Calculated properties

With hybrid DFT (HSE06), we obtain for KMg<sub>4</sub>PAs<sub>2</sub> (P4/mmm, No. 123) a lowest Γ-point phonon frequency excluding acoustic modes (imaginary reported as negative) of 41.65 1/cm.

Calculations on Rb2LaYO4 (P2/m) with SevenNet-0+D3(BJ) (machine-learned potential) yield a lowest Γ-point phonon frequency excluding acoustic modes (imaginary reported as negative) of 65.77 1/cm.

With DFT (PBEsol), we obtain for Tl3AsS3 (R3m) (-1.6% biaxial strain in the (0001) plane) a lowest Γ-point phonon frequency excluding acoustic modes (imaginary reported as negative) of 26.50 1/cm.

With DFT (PBEsol), we obtain for AgNi<sub>2</sub>InSb (P3m1, No. 156) a lowest Γ-point phonon frequency excluding acoustic modes (imaginary reported as negative) of 88.88 1/cm.

Calculations on V<sub>4</sub>CrMn (P4/mmm, No. 123) with PET-OMat-S (machine-learned potential) yield a lowest Γ-point phonon frequency excluding acoustic modes (imaginary reported as negative) of 96.10 1/cm.

Calculations on UPTe (P4/nmm, No. 129) with N12 yield a lowest Γ-point phonon frequency excluding acoustic modes (imaginary reported as negative) of 37.89 1/cm.

With MACE-MPA-0 (machine-learned potential), we obtain for TiNbNi<sub>2</sub>Cu (Ama2, No. 40) a lowest Γ-point phonon frequency excluding acoustic modes (imaginary reported as negative) of -62.77 1/cm.

With SevenNet-l3i5 (machine-learned potential), we obtain for Co<sub>2</sub>PtNi (Amm2, No. 38) a lowest Γ-point phonon frequency excluding acoustic modes (imaginary reported as negative) of 45.30 1/cm.